Calculated properties

| compound | theory | result |
|---|---|---|
| reaction CH$_3$C(CH$_2$)(CH$_3$)NH$_2$* + O* → CH$_3$C(CH)(CH$_3$)NH$_2$* + OH* on the Ru(0001) surface | rev-vdW-DF2 | C-H distance in the transition state (breaking bond) 1.56 Å; H-O distance in the transition state (forming bond) 1.27 Å; magnitude of the transition state's imaginary frequency (rigid slab) 1517 cm-1; net Bader charge on the adsorbate in the transition state -0.88 e; zero-point correction to the forward barrier -0.14 eV |
| bond scission of adsorbed Ir(CH$_2$CHCH$_2$) that gives Ir(CH$_2$CHCH)* and H* on iridium (111) | rev-vdW-DF2 | C-H distance in the transition state (breaking bond) 1.45 Å; magnitude of the transition state's imaginary frequency (rigid slab) 618 cm-1; net Bader charge on the adsorbate in the transition state 0.10 e; zero-point correction to the forward barrier -0.14 eV |
| bond scission of adsorbed CH$_3$CHCH$_2$ that gives CH$_3$CHCH* and H* on molybdenum (110) | rev-vdW-DF2 | C-H distance in the transition state (breaking bond) 1.61 Å; magnitude of the transition state's imaginary frequency (rigid slab) 940 cm-1; net Bader charge on the adsorbate in the transition state -0.99 e; zero-point correction to the forward barrier -0.15 eV |